{"formula": "rock-salt magnesium selenide", "sg": "Fm-3m, no. 225", "case": "+3% axial strain along [110] at fixed cross-section", "xc": "RPBE+D3+SOC", "electron effective mass [m_e]": 0.30}
{"formula": "alpha-rhombohedral elemental boron", "case": "-2% (0001) biaxial strain", "xc": "vdW-DF2", "remark": "doubtful", "electron effective mass [m_e]": 1.33, "experiment": "unstrained B (β-rhombohedral, R-3m): electron mass = 4.5 m_e"}
{"formula": "osmium diselenide (OsSe2)", "sg": "Pa-3, no. 205", "xc": "PET-OMAD-S (machine-learned potential)", "remark": "without LO-TO splitting", "highest zone-center phonon [cm-1]": 266}
{"formula": "α-NiS", "sg": "P63/mmc", "xc": "PET-OMat-S (machine-learned potential)", "lowest optical phonon at the zone centre (negative if imaginary) [cm⁻¹]": 99.97}